GaAlP$_{2}$ (#115) / MS2 / excess enthalpy over a mechanical mixture of F$\bar{4}$3m GaP and F$\bar{4}$3m AlP 0.619 meV per atom
Al$_{4}$CuNi (#156), mercury substituting for aluminum (Hg$_{Al}$) (next to 3 Ni), 1 out of 16 / LDA (remark: doubtful: it includes the strain energy of another functional's geometry) / substitutional energy 0.86 eV